DFT results

Q: What does r²SCAN give for AuBiNa2 (Cmcm) (temperature: 600, doping: 19)?
A: The m*_cond (10¹⁹ electrons/cm³, 600 K) is 0.25 m₀, the Fermi surface complexity factor at an electron concentration of 10¹⁹ cm⁻³ and 600 K is 4.0, the peak thermoelectric power factor (PF) for electrons along the most favorable axis at 600 K with a constant relaxation time of 10 fs is 55.2 μW/(cm K²), the conductivity effective mass m*c for 10¹⁹ cm⁻³ p-type doping at 600 K is 0.28 m₀, the Nv*K* for 10¹⁹ holes/cm³ at T = 600 K is 6.9 and the p-type PF_max (best axis, 600 K, τ = 10 fs) is 107.0 μW/(cm K²).

Task: estimate the r²SCAN result for AuBiRb2 (Cmcm) (temperature: 600, doping: 19).
Answer: m*_cond (10¹⁹ electrons/cm³, 600 K) 0.39 m₀, Fermi surface complexity factor at an electron concentration of 10¹⁹ cm⁻³ and 600 K 1.7, peak thermoelectric power factor (PF) for electrons along the most favorable axis at 600 K with a constant relaxation time of 10 fs 69.0 μW/(cm K²), conductivity effective mass m*c for 10¹⁹ cm⁻³ p-type doping at 600 K 2.52 m₀, Nv*K* for 10¹⁹ holes/cm³ at T = 600 K 1.5 and p-type PF_max (best axis, 600 K, τ = 10 fs) 52.2 μW/(cm K²)

Q: What does GGA-PBEsol give for Au3K3P2 (R-3m) (temperature: 600, doping: 19)?
A: The m*_cond (10¹⁹ electrons/cm³, 600 K) is 0.37 m₀, the Fermi surface complexity factor at an electron concentration of 10¹⁹ cm⁻³ and 600 K is 6.8, the peak thermoelectric power factor (PF) for electrons along the most favorable axis at 600 K with a constant relaxation time of 10 fs is 63.9 μW/(cm K²), the conductivity effective mass m*c for 10¹⁹ cm⁻³ p-type doping at 600 K is 0.87 m₀, the Nv*K* for 10¹⁹ holes/cm³ at T = 600 K is 5.6 and the p-type PF_max (best axis, 600 K, τ = 10 fs) is 55.0 μW/(cm K²).